Simulation summary

- dehydrated amorphous SiO$_2$ with strained, exposed Si sites and 1.4 free OH/nm², C atom (in CH3; bonded to 3 H, and to Si of the surface) of reacted AlMe3 (split into C2H6Al (on O) and CH3 (on Si)), adsorbate coverage of 0.69 per nm²: r²SCAN on r²SCAN+rVV10 geometries (remark: one small patch, and a learned potential made the glass; the surface is metastable, as it has a lower form; other products may be lower) ground-state Bader charge of C -0.83 e, net Bader charge of the core-ionized carbon atom, core-hole charge included -1.46 e, increase in the adsorbate's Bader electron population with the core hole (an overestimate of the charge transfer) 0.21